First-principles data

Crystal, Symmetry, Case, Functional, Result
Cs2SnBrClI4, I4mm, +1.5% biaxial strain in the (001) plane, LDA, "energy relative to the unstrained cell 1.594 meV/atom; mean in-plane stress, positive in tension 0.442 GPa"
ordered Sn0.25Si0.75O2, "Pmm2, no. 25", -1% uniaxial strain along [001], PET-MAD-S 1.6 (machine-learned potential), "energy relative to the unstrained cell 1.516 meV/atom; uniaxial stress, positive in tension -5.462 GPa"
2H-Si0.5Ge0.5, -, -3.6% uniaxial strain along [0001], MACE-MPA-0 (machine-learned potential), "energy relative to the unstrained cell 14.41 meV/atom; uniaxial stress, positive in tension -5.833 GPa"
ordered Hf0.5Zr0.5Si0.5Ge0.5O4, "I-4, no. 82", +1.12% shear strain between [110] and [001], PBE, energy relative to the unstrained cell 0.287 meV/atom; shear stress 0.772 GPa
ordered Hf0.5Zr0.5O2, "P-4m2, no. 115", +2% biaxial strain in the (001) plane, PBEsol, "energy relative to the unstrained cell 15.06 meV/atom; mean in-plane stress, positive in tension 11.09 GPa"
tantalum molybdenum zinc germanide (Ta3Mo3ZnGe), "R3, no. 146", +2.4% uniaxial strain along [0001], PET-OMAD-S (machine-learned potential), "energy relative to the unstrained cell 5.695 meV/atom; uniaxial stress, positive in tension 4.901 GPa"
Sn2CGe, "R3m, no. 160", "+2.25% biaxial strain in the (0001) plane, other dimensions held", MACE-MPA-0 (machine-learned potential), "energy relative to the unstrained cell 9.931 meV/atom; mean in-plane stress, positive in tension 2.974 GPa"
Zn5S2Se2Te, R3m, +1.6% biaxial strain in the (10-10) plane, PET-MAD-S 1.6 (machine-learned potential), "energy relative to the unstrained cell 4.154 meV/atom; mean in-plane stress, positive in tension 1.813 GPa"
ordered Hf0.5Ti0.5Ge0.5Si1.5, "C2, no. 5", -1.2% biaxial strain in the (001) plane, PET-MAD-S 1.6 (machine-learned potential), "energy relative to the unstrained cell 3.575 meV/atom; mean in-plane stress, positive in tension -3.192 GPa"
ordered W0.5Mo0.5S2, "P-6m2, no. 187", +3% biaxial strain in the (0001) plane, PET-OMAD-S+D3(BJ) (machine-learned potential), "energy relative to the unstrained cell 27.23 meV/atom; mean in-plane stress, positive in tension 8.417 GPa"
ordered ZnSe0.5Te0.5, "P-4m2, no. 115", "+2% uniaxial strain along [110], other dimensions held", PBE, "energy relative to the unstrained cell 2.023 meV/atom; uniaxial stress, positive in tension 1.373 GPa"
AlBNP, "P-6m2, no. 187", "+1.5% biaxial strain in the (0001) plane, other dimensions held", PBE+D3(BJ), "energy relative to the unstrained cell 11.20 meV/atom; mean in-plane stress, positive in tension 8.332 GPa"
ordered Hf0.5Ti0.5O2, "Pmn2_1, no. 31", -3% uniaxial strain along [010], CHGNet 0.3.0 (machine-learned potential), "energy relative to the unstrained cell 1.817 meV/atom; uniaxial stress, positive in tension -1.008 GPa"
YSc4N5, R-3m, +1.6% biaxial strain in the (10-10) plane, PET-MAD-S 1.6 (machine-learned potential), "energy relative to the unstrained cell 7.950 meV/atom; mean in-plane stress, positive in tension 6.460 GPa"
Sn3SeO6, "P-1, no. 2", +0.8% biaxial strain in the (001) plane, rev-vdW-DF2, "energy relative to the unstrained cell 0.257 meV/atom; mean in-plane stress, positive in tension 0.436 GPa"
2H-aluminum monophosphide, -, +3% uniaxial strain along [11-20], PBEsol, "energy relative to the unstrained cell 6.685 meV/atom; uniaxial stress, positive in tension 3.458 GPa"